We ran r2SCAN on Fe substituting for Pd in A15 V3Pd (space group Pm-3n) (25% Fe) and found that its lattice constant a is 4.741 Å, its average distance from the dopant site to its 12 nearest neighbors is 2.576 Å and its relative change in mean atomic volume is -2.503 %. We ran PBEsol+D3(BJ) on a sheet of HgNO₃I (space group #62) (2-layer slab) and found that its calculated lowest direct band-gap energy E_dir is 2.135 eV. We ran HSE06 on a neutral Sc vacancy (6-fold site) in Sc3GeN2 (space group P63/mmc) (36-atom cell, from the pure elements) (remark: doubtful: it includes the strain energy of another functional's geometry) and found that its formation energy is 4.36 eV. We ran SevenNet-l3i5 (machine-learned potential) on a neutral As vacancy (site 4 of 4) in Ga2Al2PAs3 (space group Cm) (32-atom cell, from the pure elements) and found that its formation energy is 3.46 eV. We ran r2SCAN on C_{N} in HfN (space group #194) (site fraction 1/24) (remark: doubtful) and found that its substitutional energy is 1.69 eV. We ran PET-OMat-S (machine-learned potential) on Sc₆Se₅ (space group #12) and found that its B0 is 65 GPa. We ran r2SCAN on InTlSe (100) (space group #12) (16.2 Å thick layer) and found that its surface energy σ is 0.21 J m⁻². We ran r2SCAN on Al₂AgNi (110) (space group #123) (8.2 Å thick layer) and found that its surface energy σ is 1.34 J m⁻². When InSiO₃ (11-20) (space group #162) (7.1 Å thick layer) is calculated with r2SCAN+D4, the ionization energy is 7.29 eV. We ran MACE-MPA-0 (machine-learned potential) on a neutral O vacancy (next to 1 Nb) in Sr2NbO4 (space group I4/mmm) (35-atom cell, from the pure elements) and found that its formation energy is 5.98 eV. We ran PET-MAD-S 1.6+D3(BJ) (machine-learned potential) on neutral Sᵢ in ordered In₀.₂₅Ga₀.₇₅S (space group #160) (32-atom supercell, elemental reference states) and found that its formation energy is 1.84 eV. We ran HSE06 on Sn₃GeSi₉C (space group #8) and found that its calculated E_gap is 0.00 eV. We ran HISS on a (001) film of TaV5W6 (about 13 Å thick ({110} on the underlying cubic axes), with Hf for the outermost V) and found that its E_vac − EF is 5.08 eV. When GaCa₂Sr (space group #123) is calculated with r2SCAN, the V/N is 36.0 Å^3/atom. We ran r2SCAN on neutral V_{Se} (next to 3 Bi) in Bi₂Ba₂Se₅ (space group #164) (36-atom supercell, elemental reference states) (remark: doubtful: it includes the strain energy of another functional's geometry) and found that its formation energy is 1.97 eV. We ran HSE06 on neutral v_{O} (site 7 of 8) in V₃LiO₈ (space group #11) (periodic cell with 48 atoms) (remark: doubtful) and found that its calculated widest band gap in the vicinity of the Fermi level is 1.300 eV.